Simulation summary

r2SCAN meta-GGA gives CaOs2O6 [Pmc21] a heat of formation of -1.6 eV atom⁻¹.